First-principles data

| compound | space group | system | functional | remark | Bader charge of the Ag atom (defect charge +3) [e] | Bader charge of the Ag atom (defect charge -2) [e] |
|---|---|---|---|---|---|---|
| cubic La2O3 | Ia-3 | point defect Ag(i) | DFT (r2SCAN) | this charge state isn't settled | 0.99 | -0.72 |